DFT results

* SiH4 adsorbed on Si-terminated tetragonal MoSi2(112) precovered with 3.6 (Cp) per nm², surface cell area 1.65 nm²: rev-vdW-DF2 (remark: the search may have missed a lower arrangement of the layer) Si–H bond distance in the adsorbate 1.49 Å
* SiH4 adsorbed on Co/Si-terminated CoSi(100) precovered with 13.7 Si per nm², 1.17 nm² cell: rev-vdW-DF2 Si–H bond distance in the adsorbate 1.49 Å